Calculated properties

compound; case; functional; length of the Cl–In bond formed in the reaction, in the product geometry [Å]
(01-12) InF3; ligand transfer F* + SiCl3(CH3) → Cl* + SiFCl2(CH3), which hands Cl to a top In atom (originally bonded to 6 F), cell area 1.17 nm²; r2SCAN+rVV10; 2.55